Simulation summary

Q: What does SevenNet-l3i5 (machine-learned potential) give for Cu2SnSiS4 [I-42m] (on the lattice of Cu2CoSiS4)?
A: The lowest ω<sub>opt</sub>(Γ) (< 0 if imaginary) is -77.29 cm⁻¹.

Q: What does HSE give for InAl<sub>2</sub>NAs<sub>2</sub> [Imm2, no. 44] (under biaxial strain of -0.75% in the (100) plane)?
A: The lowest ω<sub>opt</sub>(Γ) (< 0 if imaginary) is 104.7 cm⁻¹.

Task: estimate the GGA-PBEsol result for NbAu<sub>4</sub> [I4/m, no. 87] (uniaxial [001] strain of -0.8%).
Answer: lowest ω<sub>opt</sub>(Γ) (< 0 if imaginary) 81.75 cm⁻¹

Q: What does r²SCAN give for HfZrZnIn [P4mm, no. 99] (in the HfTiZnIn lattice)?
A: The lowest ω<sub>opt</sub>(Γ) (< 0 if imaginary) is 102.4 cm⁻¹.